Si(110) with a monolayer of F (one on each outermost Si atom), etch step (*Si)(*SiF)2SiF + HF(g) → (*Si)(*SiF)SiF2 + *SiHF (HF breaking the Si-Si chain bond), 1.25 nm² supercell | r2SCAN+rVV10 (remark: this method missed its lab check on barriers) | activation energy from the adsorbed state 1.90 eV | transition-state energy relative to the separated reactants 1.62 eV | Ea,rev 2.00 eV | overall barrier height (largest energy of any state relative to any preceding state) 1.90 eV
a-SiO2 (4.1 OH/nm²), reaction OH* + AcOH → OAc* + H2O (AcOH = acetic acid), 1.45 nm² surface unit cell | optB88-vdW//r2SCAN+rVV10 (remark: r2SCAN+rVV10 missed its lab check on barriers; one patch of a glass that a learned potential made; the slab has a lower form) | activation barrier from the adsorbed state 1.15 eV | transition-state energy relative to the separated reactants -0.04 eV